When a shorted capacitor of polar (Pca21) Hf0.5Zr0.5O2 (111) between Ru(0001) electrodes (6 cation planes thick, ordered alloy, hcp Ru strained to fit the film, abrupt single-domain model, polarization counted from cubic fluorite, with Ta in place of all the outermost cations and 1/2 O added for each outermost cation at its top interface, polarized away from the top interface) is calculated with TASK on r²SCAN+rVV10 geometries (remark: not checked against measurements), the Φ_n(top interface) − Φ_n(stoichiometric top interface) is -0.71 eV. When Si(OEt)4 adsorbed on bare monoclinic ZrO2(-111) (0.75 intact molecules per nm²) is calculated with HSE06-D3//r²SCAN+rVV10 (remark: not checked against measurements), the ΔE_ads (negative means binding) is -3.46 eV. We ran r²SCAN+rVV10//rev-vdW-DF2 on CH2C on Mo(110) (remark: the same calculation in rev-vdW-DF2 missed its lab check; some starts fell apart, so it may be short-lived) and found that its formation energy w.r.t. CH4(g) + H2(g) is 1.41 eV. When L12 Al3Zr(111) roughened by a half-monolayer strip of its own atoms between two straight steps (terraces ~15.0 Å wide, 174 Å² lateral cell) is calculated with LAK + Boltzmann transport (remark: the same calculation in r2SCAN missed its lab check on pure metals), the complement of the specularity parameter, 1 - p (0 for specular scattering) is 0.637, the resistivity size-effect coefficient per surface, Δρ × t, thick-film limit, average over current directions is 11.20 μΩ cm nm, the thickness times the resistivity added by one surface of a thick film, for [10-1] current running along the steps is 9.51 μΩ cm nm and the (ρ − ρ_bulk)·t per surface of a thick film (current along [1-21], ⊥ steps) is 12.86 μΩ cm nm. When gaseous FeCpMe(CO) (name: carbonyl(cyclopentadienyl)(methyl)iron) is calculated with ωB97M-V//ωB97X-D3(BJ) (remark: a ground state's spin is unsure), the cation relaxation energy (E_relaxed − E_neutral geometry) is -0.31 eV. We ran transition-state theory on ωB97M-V//PBE0-D3(BJ) on the gas-phase reaction AlH2(NMe2) → AlH + HNMe2 (remark: not checked against measurements; the program warned about an electronic state) and found that its log10 of the high-pressure-limit rate constant in s⁻¹ at 200 °C is -18.1, its log10 of the high-pressure-limit rate constant in s⁻¹ at 300 °C is -12.5 and its log10 of the high-pressure-limit rate constant in s⁻¹ at 400 °C is -8.6. We ran TASK on r²SCAN geometries on GaAs (F-43m) with Si on 3.7% of the As sites (8.1×10²⁰ cm⁻³) (periodic array of neutral dopants, at the undoped r2SCAN lattice, no spin-orbit coupling) (remark: not checked against measurements) and found that its number of free holes per dopant atom is 1. When substitutional Cl in carbon (Fd-3m) (charge +1, spin 1, about C2v symmetry, nucleus: C with 4 C at 1.52 to 1.55 Å, 2.26 Å from the atom with the most spin, mean of 2 alike) is calculated with DD-PBE0 on HSE06 geometries, the carbon-13 contact hyperfine coupling is 13.9 MHz, the b(¹³C) (where A∥ = a + 2b) is 1.21 MHz and the spin density integrated over the atom's Voronoi cell is 0.023 electrons.